When HfSc8B12N2F [P-3m1] is calculated with DFT-PBEsol, the shear modulus is 161 GPa and the Young's modulus is 374 GPa.